compound & symmetry & method & result & expt. \\
\hline
KInP2S7 & C2 & r²SCAN & crystallographic density Dx 2.59 g/cm³; E_hull (compound itself excluded from the hull) -8 meV/atom; atomisation energy per atom 3.43 eV atom⁻¹ & KInP2S7 (phase not stated): density = 2.686 g/cm³ (single crystal, calculated from X-ray cell) \\
Hf₅TaSn₂B & No. 38 & r²SCAN & crystallographic density Dx 12.55 g/cm³; E_hull (compound itself excluded from the hull) 30 meV/atom; atomisation energy per atom 6.26 eV atom⁻¹; N(EF) 0.29 per eV per atom & - \\
HgB₂O₄ & No. 15 & r²SCAN & crystallographic density Dx 5.90 g/cm³; atomisation energy per atom 5.38 eV atom⁻¹ & - \\
PdCl₂ & No. 175 & GGA-PBE & crystallographic density Dx 2.64 g/cm³; E_hull (compound itself excluded from the hull) 17 meV/atom; atomisation energy per atom 2.71 eV atom⁻¹ & PdCl2 (phase not stated): cohesive energy = 2.83 eV per atom (heats of formation); PdCl2 (rhombic, Pnnm): density = 4 g/cm³ \\